According to HSE06, CuAlSSe (I212121) (+3% equibiaxial strain in (010)) has a largest Cu–ligand distance in the first coordination shell of 2.477 angstrom. At the r²SCAN level, CoCuInSb (P2/m) (+0.8% uniaxial strain along [010]) shows a largest Cu–ligand distance in the first coordination shell of 2.712 angstrom and a mean lateral strain ε_lat of -0.232 %. At the r²SCAN level, Pt3AgCu4 (Pmm2) (-2% uniaxial strain along [010]) shows a largest Cu–ligand distance in the first coordination shell of 2.874 angstrom and a mean lateral strain ε_lat of 0.857 %. According to r²SCAN, ordered Cu2Al0.5In0.5S3 (Cm) (uniaxial [001] strain of -2%) has a largest Cu–ligand distance in the first coordination shell of 2.346 angstrom and a mean lateral strain ε_lat of 0.695 %. At the r²SCAN level, ScCu3O6 (Cmmm) shows a largest Cu–ligand distance in the first coordination shell of 2.006 angstrom. At the r²SCAN level, ε1-Cu3Ge shows a largest Cu–ligand distance in the first coordination shell of 2.668 angstrom. According to r²SCAN, NaCuMnSe2 (Cm) (-1.6% biaxial strain in the (001) plane) has a largest Cu–ligand distance in the first coordination shell of 2.882 angstrom and an out-of-plane strain normal to (001) of 1.295 %. At the r²SCAN level, TiNiCu4Al2 (Pmmm) (+1% biaxial strain in the (010) plane) shows a largest Cu–ligand distance in the first coordination shell of 2.802 angstrom. According to PBEsol, CrCu3 (Pmmn) (+2% biaxial strain in the (001) plane) has a largest Cu–ligand distance in the first coordination shell of 2.700 angstrom and an out-of-plane strain normal to (001) of -1.750 %. According to r²SCAN, BaCu4Se3 (Cmcm) (+1.5% equibiaxial strain in (100)) has a largest Cu–ligand distance in the first coordination shell of 2.974 angstrom and an out-of-plane strain normal to (100) of -1.029 %. According to r²SCAN, RuCu3Al8 (C222) has a largest Cu–ligand distance in the first coordination shell of 2.603 angstrom. According to r²SCAN, Ti2CuAl (P21/m) (uniaxial [100] strain of -1.2%) has a largest Cu–ligand distance in the first coordination shell of 2.971 angstrom and a mean lateral strain ε_lat of 0.354 %. According to r²SCAN, Cu4Ag2Al9 (C2/m) (uniaxial [010] strain of +1.5%) has a largest Cu–ligand distance in the first coordination shell of 2.935 angstrom and a mean lateral strain ε_lat of -0.502 %. At the HSE06 level, CuNb13O33 (C2/m) (+4.5% biaxial strain in the (100) plane) shows a largest Cu–ligand distance in the first coordination shell of 1.821 angstrom and an out-of-plane strain normal to (100) of -3.270 %. According to r²SCAN, TaW3Cu2 (Cmmm) (uniaxial [010] strain of -3%) has a largest Cu–ligand distance in the first coordination shell of 3.314 angstrom and a mean lateral strain ε_lat of 0.984 %. According to r²SCAN, Cu2HgGeSe2Te2 (Amm2) (+2.4% uniaxial strain along [100]) has a largest Cu–ligand distance in the first coordination shell of 2.590 angstrom and a mean lateral strain ε_lat of -0.795 %.